Calculated properties

Zr4CoAg (P4/mcc) / DFT-r2SCAN / reflectance at 450 nm: 52 % / reflectance at 550 nm: 56 % / reflectance at 633 nm: 60 % / reflectance at 650 nm: 61 %
ZnAu$_5$Mg (P4/mmm, No. 123) / DFT-r2SCAN / reflectance at 450 nm: 59 % / reflectance at 550 nm: 82 % / reflectance at 633 nm: 87 % / reflectance at 650 nm: 87 %
Ga$_9$Cu$_2$Y$_3$ (Immm, No. 71) / DFT-r2SCAN / reflectance at 450 nm: 57 % / reflectance at 550 nm: 61 % / reflectance at 633 nm: 60 % / reflectance at 650 nm: 60 %
Pd$_2$Sr$_2$Ge (C2/c, No. 15) / DFT-r2SCAN / reflectance at 450 nm: 46 % / reflectance at 550 nm: 54 % / reflectance at 633 nm: 56 % / reflectance at 650 nm: 56 %
Cu$_2$Ni$_5$Mo (I4/mmm, No. 139) / DFT-r2SCAN / reflectance at 450 nm: 66 % / reflectance at 550 nm: 68 % / reflectance at 633 nm: 69 % / reflectance at 650 nm: 70 %
ordered ScAs$_{0.5}$P$_{0.5}$ (P4/mmm, No. 123) / DFT-r2SCAN / reflectance at 450 nm: 40 % / reflectance at 550 nm: 41 % / reflectance at 633 nm: 42 % / reflectance at 650 nm: 43 %
Pt$_{14}$PdSb (Cmmm, No. 65) / DFT-r2SCAN / reflectance at 450 nm: 65 % / reflectance at 550 nm: 71 % / reflectance at 633 nm: 75 % / reflectance at 650 nm: 76 %
NpOSe (P4/nmm, No. 129) / DFT-r2SCAN / reflectance at 450 nm: 32 % / reflectance at 550 nm: 34 % / reflectance at 633 nm: 34 % / reflectance at 650 nm: 33 %